Computed values

Boltzmann equation in r²SCAN run on MgAl2GeN4 in Pmn2_1, temperature: 300 finished: mean lattice thermal conductivity at 300 K by the Boltzmann equation in r2SCAN = 89.84 W/(m K), lattice thermal conductivity in its worst direction at 300 K by the Boltzmann equation in r2SCAN = 84.60 W/(m K), ratio of the best direction's lattice thermal conductivity to the worst's at 300 K by the Boltzmann equation in r2SCAN = 1.09, mean width of the phonons, as a share of their frequency, in r2SCAN at 300 K = 0.3 %, share of the lattice thermal conductivity that is tunnelling between modes in r2SCAN at 300 K = 0.25 %
r²SCAN, from the optical spectrum run on HfTa3N4 in Pm-3m finished: plasma energy of the free electrons = 9.99 eV
Boltzmann equation in the hybrid HSE06 run on MgZnS2 in P-4m2 finished: share of the lattice thermal conductivity that is tunnelling between modes at 300 K by the Boltzmann equation in HSE06 = 1.00 %, ratio of the best direction's lattice thermal conductivity to the worst's at 300 K by the Boltzmann equation in HSE06 = 1.25, lattice thermal conductivity in HSE06 at 300 K in the worst direction = 14.9 W/(m K), mean width of the phonons, as a share of their frequency, at 300 K by the Boltzmann equation in HSE06 = 0.90 %, mean lattice thermal conductivity at 300 K by the Boltzmann equation in HSE06 = 17.45 W/(m K)
Boltzmann equation in r²SCAN+U, with Sb's mass set to 53 run on MnVSbO6 in Pbcn, temperature: 300, mass of: Sb, mass: 53.0 (remark: without scattering by spins) finished: lattice thermal conductivity along b at 300 K by the Boltzmann equation in r2SCAN+U, with one element's mass changed = 4.51 W/(m K), lattice thermal conductivity along c at 300 K by the Boltzmann equation in r2SCAN+U, with one element's mass changed = 10.34 W/(m K)